Calculated properties

PBE+D3(BJ) gives AlGaB₂N₄ (P3m1, trigonal) (at 4 GPa) a cell volume per atom of 9 Å³ per atom.
WC gives ZnHgTe₂ (P6₃mc, hexagonal) a cell volume per atom of 31 Å³ per atom.
DFT (PBE) gives Fe₂Mo₄B (Fd3̄m, cubic) an a of 11.42 Å.
DFT-LDA gives a 2D sheet of AsSbSTe₂ (biaxial in-plane strain ε = +3.2%) (remark: doubtful) an ionization potential (IP) of 6.1 eV.
DFT (PBEsol) gives NbPF (Cmmm, orthorhombic) a cell volume per atom of 16 Å³ per atom.
DFT (PBEsol) gives C14 Laves phase TiFe2 (P63/mmc) (-4.5% biaxial strain in the (0001) plane, other dimensions held) a magnetic moment per atom of 0.2 μB/atom.
PET-OMat-S (machine-learned potential) gives SiGe (Pmm2, orthorhombic) (under biaxial strain of +2.4% in the (001) plane, other dimensions fixed) a lowest optical phonon frequency at Γ (imaginary shown as negative) of 98.23 cm^-1.
PW91 gives In₇P₃Sb₄ (R3m, rhombohedral) (remark: doubtful: it includes the strain energy of another functional's geometry) an enthalpy of formation of -0.1 eV per atom.